AuAsO3 (C2/m) by SevenNet-l3i5 (machine-learned potential) (remark: without LO-TO splitting) => highest Γ-point phonon frequency 667 cm⁻¹